Simulation summary

According to r²SCAN, Au3InSb (Cmcm) has a spectral extent of optical hyperbolicity of 0.00 eV and an avg. Im ε_inter for λ from 800 to 2500 nm of 34.

At the r²SCAN+U level, triclinic WBaTl2F8 (No. 2) shows a net magnetization of 0.0 μ_B/atom.

At the r²SCAN+rVV10 level, monoclinic C3H7N3O5 (No. 15) shows a mean C Bader volume of 3.9 Å^3, a mean H Bader volume of 2.0 Å^3, a mean O Bader volume of 17.5 Å^3 and a mean N Bader volume of 12.7 Å^3.

According to r²SCAN, tetragonal AgNiCaGe (No. 129) has a Ge 4p orbital occupancy per atom of 3.5 and an occupied Ge 4p band centre relative to EF of -3.03 eV.